r2SCAN gives an In atom (neighbours O at 2.08, 2.09, 2.12, 2.20 and 2.46 Å; nearest metal In at 3.26 Å; 3.09 Å from the defect) at interstitial H (charge +1; as a hydroxyl; nearest metals In at 2.9 Å, In at 2.9 Å, In at 2.9 Å, In at 3.1 Å and In at 3.1 Å) in amorphous In2O3 (remark: not checked against measurements; a learned potential made the glass; without the cell's charged background, about 0.2 eV higher per unit of positive charge; with the core hole its sign may differ) an initial-state In 1s binding energy relative to the average for indium in the defect-free film of 0.34 eV and an initial-state contribution to the In 1s binding energy shift, referenced to the same atom with no defect present of 0.21 eV.
rev-vdW-DF2 gives (CH3)3CNH adsorbed on Mo/Si-terminated tetragonal MoSi2(110) a Bader net charge Q$_{ads}$ of -0.71 e, a change in work function due to adsorption of one adsorbate per 1.25 nm² of -0.68 eV and a harmonic ν$_{max}$ of the adsorbate of 3285 cm-1.
r2SCAN predicts that O_i defect in amorphous In-Ga-Zn oxide, cation ratio In:Ga:Zn = 1:3:6 (at a site where it rests at charge 0 as a peroxide ion, with O bonded to Ga at 2.25 Å, In at 2.27 Å, and O bonded to Ga at 1.92 Å, Zn at 2.03 Å, Zn at 2.27 Å) (remark: a learned potential made the glass; not checked against measurements, and a related check on crystals missed; a single hole may be bound too weakly; one site in one model) has a (0/1-) CTL below the CBM of 0.68 eV, a (1-/2-) CTL below the CBM of 0.70 eV, a (0/1-) CTL above the VBM of 0.77 eV and a (1-/2-) CTL above the VBM of 0.75 eV.
a collision-limit estimate on r2SCAN-D4//PBE0-D3(BJ) with Lindemann falloff predicts that the gas-phase reaction HF → F + H (remark: not checked against measurements) has a common logarithm of an upper bound to k in s⁻¹ at 300 °C, N$_{2}$ bath gas at 100 Pa of -43.3.